Calculated properties

PBEsol on HSE06 geometries run on 4H-carborundum (space group P63mc), pair made of vanadium at the silicon position and the hydrogen interstitial, 4H phase, -2 charge state, spin-1 state, on the Si k site, near-Cs symmetry finished: spin population summed over all C atoms = 0.10 electrons, spin population summed over all H atoms = 0.06 electrons, spin population summed over all Si atoms = 0.22 electrons, spin population summed over all V atoms = 1.62 electrons
DD-PBE0 on HSE06 geometries run on diamond (carbon), tungsten on a lattice site, charge state 0, S = 1, approximately Td symmetry finished: spin population summed over all C atoms = 0.68 electrons, spin population summed over all W atoms = 1.32 electrons